With MACE-MPA-0 (machine-learned potential), we obtain for Ag6Cu3AlIn2 [C2/m, #12] a ΔE_f of 0.01 eV per atom.